DFT results

compound & space group & system & functional & remark & result \\
\hline
Y2MnGa8 & Cmmm & - & v2-sregTM & - & DOS near EF (about ±0.4 eV) 0.433 states/eV per atom; spin polarization near the Fermi level -25.87 %; largest atomic spin magnetic moment 1.956 Bohr magnetons \\
LaIr2SnGe & P4/nmm & In substituting for Ge, 1 in 8 & r2SCAN & - & DOS near EF (about ±0.4 eV) 0.545 states/eV per atom \\
Co4PdNi2 & Cm & - & PBEsol & - & atomic volume 11 Å³/atom \\
Ti5NbCo6 & Immm & (010) surface, 9.7 Å film & r2SCAN & - & work function 4.2 eV \\
TlCl2Br & #8 & - & rVV10 & - & G_VRH 6.50 GPa; Hill-averaged Young's modulus 16.95 GPa; Poisson's ratio (Voigt–Reuss–Hill average) 0.304 \\
IrAl3 & #194 & Al-site Co (Co_Al) (11-fold site), dopant: Co, 16.7% & r2SCAN & - & length of lattice vector a 4.133 Å; cell length c 7.842 Å; doped-site bond distance d_avg, averaged over the 11 nearest neighbours 2.652 Å; relative variation of the volume per atom -5.148 % \\
Ti2Pd2InBi & I-42d & - & WC & - & theoretical band gap 0.4 eV \\
KCrC4H4O10 & C2/m & neutral F interstitial, 40-atom cell, from the pure elements & HSE06 & - & E_form -0.4 eV \\
HfNbMo2N4 & #156 & - & MS-PBEl & - & DOS near EF (about ±0.4 eV) 0.491 states/eV per atom \\
CuAs7PS7Br & #14 & Br-site Cl (Cl_Br), substituted fraction x = 1/4 & optB88-vdW & doubtful: it includes the strain energy of another functional's geometry & substitution energy E_sub -0.2 eV \\
Zr6SnGeSi2 & #38 & - & N12 & - & ΔHf -1.0 eV per atom \\
ordered Sc0.4Al0.6N & #44 & neutral Sc monovacancy (V_Sc), cell size N_atoms = 50 & mBEEF & - & net spin magnetisation per cell 3 Bohr magnetons; largest atomic spin magnetic moment 0.564 Bohr magnetons \\
Pt3Al & P4/mbm & Ta substituting for Pt (site 3 of 3), 1 in 24 & HSE06 & - & DOS near EF (about ±0.4 eV) 0.322 states/eV per atom \\
plumbic oxide & #87 & (1 0 0) face, 11.2 Å thick film & PBEsol & - & ionization potential 7.3 eV \\
rubidium manganese tribromide & #194 & - & r2SCAN & not the ground state & ΔHf -1.7 eV per atom \\
indium pyrosilicate & #12 & Si-site Ti (Ti_Si), substituted fraction x = 1/6 & HSE06 & doubtful: it includes the strain energy of another functional's geometry & substitution energy E_sub -0.3 eV \\